{"compound": "ordered Hf₀.₅Zr₀.₅O₂", "space_group": "Cmmm", "system": "Au interstitial (Auᵢ)", "method": "r2SCAN with HSE06 band edges", "remark": "a lower state may be missing; spin-orbit coupling matters here, and is left out; less sure for a partly filled d or f shell; an unsure finite-size correction; the carriers may be the host's own; a charge may not be stable; the host's gap may be too narrow", "transition level above valence band (+5/+4) [eV]": 0.79, "transition level below conduction band (+5/+4) [eV]": 4.51}
{"compound": "beta-Si3N4", "space_group": "P63/m", "system": "C on Si's site next to Ti on Si's site, in its lowest form at each charge", "method": "HSE06 hybrid DFT", "remark": "its two charges lie on unlike sites or axes; not checked against measurements", "transition level above valence band (0/-1) [eV]": 3.37, "pressure coefficient of the transition level's height above the valence band (0/-1) [meV/GPa]": 46, "pressure coefficient of the transition level's depth below the conduction band (0/-1) [meV/GPa]": -32}
{"compound": "a-InGaZnO₄ (cooled at 270 K/ps) with interstitial O", "system": "at a site where it rests at charge 0 as a peroxide ion, with O bonded to Ga at 1.84 Å, Zn at 2.01 Å, and O bonded to In at 2.13 Å", "method": "HSE06 (relaxed in HSE06)", "remark": "a learned potential made the glass; not checked against measurements, and a related check on crystals missed; one site in one model", "transition level above valence band (0/-2) [eV]": 1.25}
{"compound": "Al7BN8", "space_group": "Cm", "system": "interstitial Ta, an ordered alloy", "method": "G₀W₀@r2SCAN + r2SCAN relaxation energies", "remark": "a lower state may be missing; the guest may have taken a host atom's site; spin-orbit coupling matters here, and is left out; less sure for a partly filled d or f shell; an unsure finite-size correction; the host's gap may be too narrow; not converged with the cell's size; not checked against measurements", "transition level above valence band (+5/+3) [eV]": 0.90, "transition level above valence band (+3/+2) [eV]": 2.89}
{"compound": "2H-AlN", "system": "Y–Sc complex (Y_Al–Sc_Al), minimum-energy configuration at every charge state", "method": "HSEsol", "remark": "its two charges lie on unlike sites or axes; not checked against measurements", "transition level above valence band (0/-1) [eV]": 5.38, "pressure coefficient of the transition level's height above the valence band (0/-1) [meV/GPa]": 17, "pressure coefficient of the transition level's depth below the conduction band (0/-1) [meV/GPa]": 25}
{"compound": "Si₂CN₄", "space_group": "Aea2", "system": "Ru interstitial (Ruᵢ)", "method": "HSE06 hybrid DFT", "remark": "a lower state may be missing; less sure for a partly filled d or f shell; a charge may not be stable; the carriers may be the host's own; the host's gap may be too narrow; this method missed its lab check", "transition level above valence band (+3/+2) [eV]": 0.07, "transition level below conduction band (+3/+2) [eV]": 5.71, "transition level above valence band (-2/-3) [eV]": 5.18, "transition level below conduction band (-2/-3) [eV]": 0.60, "transition level above valence band (-3/-4) [eV]": 5.21, "transition level below conduction band (-3/-4) [eV]": 0.57}
{"compound": "one Y interstitial in FSG (SiOF) with 7% F", "system": "ground-state site in each structural model, averaged over models", "method": "DD-PBE0 on r2SCAN geometries", "remark": "not checked against measurements; the glass is a bond-switching model", "transition level above valence band (+3/+1) [eV]": 5.03}
{"compound": "monoclinic ZrO2", "space_group": "P21/c", "system": "Ge on Zr's site next to Mg on Zr's site, in its lowest form at each charge", "method": "r2SCAN meta-GGA", "remark": "the pair may not be bound; its two charges lie on unlike sites or axes; not checked against measurements", "transition level above valence band (-2/-4) [eV]": 3.33, "pressure coefficient of the transition level's height above the valence band (-2/-4) [meV/GPa]": 49, "pressure coefficient of the transition level's depth below the conduction band (-2/-4) [meV/GPa]": -48}